Calculated properties

Crystal, Symmetry, System, Functional, Remark, Result
a-In–Ga–Zn–O with cation ratio In:Ga:Zn = 1:1:4, -, "Zn atom (bonded to 5 O; 3.47 Å from the defect) at interstitial H (charge -1; as a hydroxyl; nearest metals Zn at 2.5 Å, In at 2.6 Å, Zn at 2.9 Å, In at 2.9 Å and Zn at 3.4 Å)", HSE06 on r²SCAN geometries, "such values missed their lab check; a learned potential made the glass; metals trap two of the electrons, and in HSE06 such forms are almost never as stable as charge +1; includes a lasting rearrangement of the glass", C_Q(⁶⁷Zn) -18.3 MHz
N on O's site with added F near the interface of amorphous SiO2 on amorphous InGaZnO4 (model 2), -, 3.5 Å into the amorphous InGaZnO4 from interface 1, HISS, one site in one model; includes a wider rearrangement of the stack; an unsure charge correction; not checked against measurements, "E_b(F) at constant q = +5 (vs. free F atom, E_b > 0 means bound) 1.17 eV; E_b(F) at constant q = +4 (vs. free F atom, E_b > 0 means bound) 4.22 eV; E_b(F) at constant q = +3 (vs. free F atom, E_b > 0 means bound) 4.20 eV; binding energy of F relative to a free F atom (positive if bound), Fermi level at midgap of amorphous InGaZnO4 2.78 eV"
Nb, Im-3m, "substitutional In on the Nb site at the 1/2⟨111⟩ edge dislocation, Burgers vector 1/2⟨111⟩, line along ⟨112⟩, glide plane (110), one defect per 8.0 Å of line", PBEsol, the same calculation in r2SCAN missed its lab check in other metals, dislocation binding energy E_b (E_b > 0 means attraction) 0.13 eV
amorphous Ga-Zn oxide (Ga:Zn = 1:1), -, "Ga atom (bonded to 5 O; 3.60 Å from the defect) at an O vacancy holding one H (charge -1; as H on metal; the missing O was bonded to 2 Ga and 2 Zn; nearest metals Ga at 1.7 Å, Zn at 2.1 Å, Ga at 2.3 Å, Zn at 2.4 Å and Zn at 2.8 Å)", r2SCAN, "not checked against measurements; a learned potential made the glass; it may ionize in a larger cell; metals trap two of the electrons; without the cell's charged background, about 0.2 eV higher per unit of positive charge; with the core hole its sign may differ", Ga 1s BE shift (initial state only) vs. mean Ga BE of the defect-free film 0.04 eV; initial-state Ga 1s core-level binding energy shift relative to the same atom in the defect-free structure -0.10 eV